Task: estimate the optB88-vdW//rev-vdW-DF2 result for Al(EtCp)(CH3)2 adsorbed on Al-terminated Ni2Al3(10-11) (remark: the same calculation in rev-vdW-DF2 missed its lab check on binding energies; an adsorbate's ring lies on the surface, and has nearly left its metal).
Answer: harmonic Gibbs free energy of adsorption at 10 Pa and 200 °C -0.62 eV, harmonic Gibbs free energy of adsorption at 10 Pa and 300 °C -0.32 eV and harmonic Gibbs free energy of adsorption at 10 Pa and 400 °C -0.02 eV

Task: estimate the r2SCAN+rVV10//rev-vdW-DF2 result for Al(C2H5)2(dmap) adsorbed on Al-terminated NiAl(100) (dmap: 1-dimethylamino-2-propoxide) (remark: the same calculation in rev-vdW-DF2 missed its lab check on binding energies).
Answer: harmonic Gibbs free energy of adsorption at 10 Pa and 200 °C -0.98 eV, harmonic Gibbs free energy of adsorption at 10 Pa and 300 °C -0.67 eV and harmonic Gibbs free energy of adsorption at 10 Pa and 400 °C -0.36 eV

Task: estimate the optB88-vdW//rev-vdW-DF2 result for HCl adsorbed on Al/Cu-terminated θ-CuAl2(101) (remark: the same calculation in rev-vdW-DF2 missed its lab check on binding energies).
Answer: harmonic Gibbs free energy of adsorption at 10 Pa and 200 °C 0.67 eV, harmonic Gibbs free energy of adsorption at 10 Pa and 300 °C 0.86 eV and harmonic Gibbs free energy of adsorption at 10 Pa and 400 °C 1.05 eV

Q: What does optB88-vdW//rev-vdW-DF2 give for Rh(100) with adsorbed Al(CH<sub>3</sub>)F<sub>2</sub> (remark: the same calculation in rev-vdW-DF2 missed its lab check on binding energies; some starts fell apart, so it may be short-lived)?
A: The harmonic Gibbs free energy of adsorption at 10 Pa and 200 °C is -0.08 eV, the harmonic Gibbs free energy of adsorption at 10 Pa and 300 °C is 0.17 eV and the harmonic Gibbs free energy of adsorption at 10 Pa and 400 °C is 0.41 eV.

Q: What does rev-vdW-DF2 give for CH3I adsorbed on Al/Cu-terminated η2-CuAl(001) (axes b < c < a) (remark: this method missed its lab check on binding energies)?
A: The harmonic Gibbs free energy of adsorption at 10 Pa and 200 °C is 0.48 eV, the harmonic Gibbs free energy of adsorption at 10 Pa and 300 °C is 0.69 eV and the harmonic Gibbs free energy of adsorption at 10 Pa and 400 °C is 0.90 eV.

Task: estimate the optB88-vdW//rev-vdW-DF2 result for NH<sub>3</sub> on Al/Ru-terminated RuAl(110) (remark: the same calculation in rev-vdW-DF2 missed its lab check on binding energies).
Answer: harmonic Gibbs free energy of adsorption at 10 Pa and 200 °C 0.07 eV, harmonic Gibbs free energy of adsorption at 10 Pa and 300 °C 0.28 eV and harmonic Gibbs free energy of adsorption at 10 Pa and 400 °C 0.49 eV

Q: What does rev-vdW-DF2 give for Al(CH3CH(CH2)CH3)2(MeCp) adsorbed on Al-terminated D023-ZrAl3(110) (remark: this method missed its lab check on binding energies)?
A: The harmonic Gibbs free energy of adsorption at 10 Pa and 200 °C is 0.18 eV, the harmonic Gibbs free energy of adsorption at 10 Pa and 300 °C is 0.50 eV and the harmonic Gibbs free energy of adsorption at 10 Pa and 400 °C is 0.81 eV.

Q: What does r2SCAN+rVV10//rev-vdW-DF2 give for Ir(100) with adsorbed Ir(CH<sub>2</sub>CHCH<sub>2</sub>)<sub>3</sub> (remark: the same calculation in rev-vdW-DF2 missed its lab check on binding energies)?
A: The harmonic Gibbs free energy of adsorption at 10 Pa and 200 °C is -0.87 eV, the harmonic Gibbs free energy of adsorption at 10 Pa and 300 °C is -0.58 eV and the harmonic Gibbs free energy of adsorption at 10 Pa and 400 °C is -0.30 eV.